Calculated properties

With r2SCAN meta-GGA, we obtain for Zr2Se3 (R-3c) a magnetic moment per atom of 0.00 μ_B/atom. With HSE06 hybrid DFT, we obtain for Be₂Al₃BS₈ (P1) a calculated lowest direct bandgap of 3.92 eV. Calculations on the (11-20) surface of Tb4Mn3GeO14 (R-3m) with r²SCAN+rVV10 (remark: 4f levels left out) yield an IP of 5.05 eV. With r2SCAN meta-GGA, we obtain for NaSiAsTe (Pca2₁) an average volume per atom of 27.5 A^3/atom. With r2SCAN meta-GGA, we obtain for Ir₂Si₃ (P6₃/mmc) a magnetic moment per atom of 0.00 μ_B/atom. With PBEsol, with the gap widened to HSE06's, we obtain for CdZnSeS (R3m) an ε_∞ (scissor-corrected to the HSE06 gap) of 6.1 and an ε_static (E_g widened to the HSE06 value) of 10.1. Calculations on the (010) M-type LuTaO₄ surface with r2SCAN meta-GGA yield an IP of 8.03 eV. With r2SCAN meta-GGA, we obtain for In₇SnO₁₂ (R-3) a calculated density of 6.96 g/cm³, an energy relative to competing phases of 52 meV per atom, a cohesive energy E_c of 4.48 eV per atom and a N(E_F) of 0.05 per eV per atom.